DFT results

1. Y3Au4Ga2 (C2/m), (010) surface, 6.8 Å film: r²SCAN surface energy σ 1.41 J/m2
2. cubic ZrAl3 (111), 9.4 Å thick: HSE06 (remark: doubtful: it includes the strain energy of another functional's geometry) surface energy σ 1.07 J/m2
3. Sc2SnN (P63/mmc), (11-20) surface, 8.2 Å film: MS0 (remark: doubtful: it includes the strain energy of another functional's geometry) surface energy σ 1.55 J/m2
4. SrSnS2 (Pmn21), (100) surface, 10.4 Å film: MS-B86bl (remark: doubtful: it includes the strain energy of another functional's geometry) surface energy σ 0.50 J/m2
5. NaMn3O6 (010) (#12), 4.2 Å thick: r²SCAN surface energy σ 1.35 J/m2
6. Zr3PtNi2Zn3 (10-10) (#189), 12.0 Å thick: r2SCAN+rVV10 surface energy σ 2.44 J/m2
7. Y5NiAu4 (110) (#123), 9.9 Å thick: PBEsol surface energy σ 1.08 J/m2
8. CaAg2GaS4 (I-42m), (100) surface, 16.9 Å film: HISS (remark: doubtful: it includes the strain energy of another functional's geometry) surface energy σ 0.38 J/m2
9. Ge2Sb2SeTe4 (010) (#8), 11.8 Å thick: PBEsol surface energy σ 0.22 J/m2
10. ZrS2 (100) (#11), 9.6 Å thick: optB88-vdW (remark: doubtful: it includes the strain energy of another functional's geometry) surface energy σ 0.44 J/m2
11. PdAgZn2 (110) (#225), 8.7 Å thick: rev-vdW-DF2 (remark: doubtful: it includes the strain energy of another functional's geometry) surface energy σ 1.16 J/m2
12. La2PtPd2 (001) (#71), 4.0 Å thick: HSE06 (remark: doubtful: it includes the strain energy of another functional's geometry) surface energy σ 1.55 J/m2
13. Cd5S3Se2 (100) (#44), 8.4 Å thick: r2SCAN+D4 (remark: doubtful: it includes the strain energy of another functional's geometry) surface energy σ 0.49 J/m2
14. TlCuF3 (100) (#140), 8.9 Å thick: r²SCAN surface energy σ 0.34 J/m2
15. Y4Ru3Ni (I4/mmm), (100) surface, 7.1 Å film: r²SCAN surface energy σ 1.67 J/m2
16. V3Cr4 (11-20) (#160), 4.0 Å thick: PBEsol surface energy σ 3.25 J/m2